DFT results

| formula | space group | theory | remark | E_mix (ref. CaAl2Se4 and CaAl2S4, both Cccm) [meV/atom] |
|---|---|---|---|---|
| Ca2Al4Se3S5 | P1 | HSE06 | doubtful: it includes the strain energy of another functional's geometry | 8.505 |